Calculated properties

At the DFT (r2SCAN) level, monoclinic NiAlO2(10-1) surface (space group C2/m) shows an adsorption energy of O by r2SCAN of 1.55 eV.